[HSE06 hybrid DFT] V_Si near the polar-face nitrided SiO₂–4H-SiC interface, 1.3 Å into the 4H-SiC from interface 2, the C face, (000-1), of 4H-SiC against nitrided SiO2, at a site bonded to 2 C + 2 N (remark: one site in one model; one charge is only metastable; includes a wider rearrangement of the stack; this method missed its lab check; includes rebonding): vertical level above valence band of 4H-SiC (charge -3 to -2) = 2.25 eV, relaxation energy after the vertical transition (charge -3 to -2) = 1.28 eV, mass-weighted displacement ΔQ between the charge states (-2/-3) = 10.7 amu^½ Å